Simulation summary

Task: estimate the r²SCAN+D4 result for triclinic AlGeTe₃ [P1̄, no. 2].
Answer: DOS effective mass of electrons mde 0.70 m0, closest approach in energy of the next band to the lowest conduction band in the vicinity of the CBM 0.73 eV, effective electron mass mn* in the direction of lowest mass 0.23 m0, maximum directional electron effective mass 0.89 m0, CB to CB+1 separation ΔE at the CBM k-point 0.90 eV and DOS effective mass md* for holes 1.99 m0

Q: What does r²SCAN give for trigonal Ag₂O₄Se [P31m, no. 157]?
A: The DOS effective mass of electrons mde is 0.44 m0, the effective electron mass mn* in the direction of lowest mass is 0.32 m0, the maximum directional electron effective mass is 0.90 m0, the CB to CB+1 separation ΔE at the CBM k-point is 4.07 eV, the r²SCAN hole DOS mass mdh is 5.72 m0 and the hole effective mass in the lightest direction is 0.96 m0.